compound & space group & system & method & result \\
\hline
cubic PdSe$_{2}$ & - & vanadium substitutional on Pd, 1 in every 8 substituted & SevenNet-0 (machine-learned potential) & energy of substitution -0.88 eV \\
MgZrNi$_{2}$ & P4/mmm & - & optPBE-vdW & DOS near E$_{F}$ (about ±0.4 eV) 0.757 states/eV per atom \\